Calculated properties

Calculations on Cr-site Ir (Ir_Cr) in L12 CrPt3 (1 in every 8 substituted) with DFT (PBEsol) (remark: doubtful) yield a DOS near E_F (about ±0.4 eV) of 1.178 states/eV per atom, a spin polarization near E_F of 43.37 %, a total spin magnetic moment of the cell of 16.97 μ_B and a maximum atom-resolved spin moment of 2.731 μ_B.
With AM05, we obtain for Ge1 La2 Ni4 Si3 (P-4m2) a DOS near E_F (about ±0.4 eV) of 0.646 states/eV per atom.
With r2SCAN+rVV10, we obtain for N substituting for O in infinite-layer SrCuO2 (P4/mmm) (1 in 16) a DOS near E_F (about ±0.4 eV) of 0.300 states/eV per atom.
With DFT (r2SCAN), we obtain for As2 Ga3 In3 N4 (P3m1) a DOS near E_F (about ±0.4 eV) of 0.121 states/eV per atom.
Calculations on Mg5YPt intermetallic (Cmcm) with DFT (PBEsol) yield a DOS near E_F (about ±0.4 eV) of 0.484 states/eV per atom.
Measurements on VPt3 (phase not stated) find an ordered moment of 1 μB (for V, 1.7 K, atomically ordered). With HISS, we obtain for TiAl3-type VPt3 a DOS near E_F (about ±0.4 eV) of 0.481 states/eV per atom, a spin polarization near E_F of 43.69 % and a maximum atom-resolved spin moment of 2.066 μ_B.
With DFT (PBEsol), we obtain for a neutral vanadium vacancy (Vac_V) in VIr7 intermetallic (Fm-3m) (32 atoms/cell) a DOS near E_F (about ±0.4 eV) of 0.853 states/eV per atom.
Calculations on YLuLa6O2 (yttrium lutetium lanthanum oxide) (Pmma) with DFT (PBEsol) yield a DOS near E_F (about ±0.4 eV) of 0.945 states/eV per atom.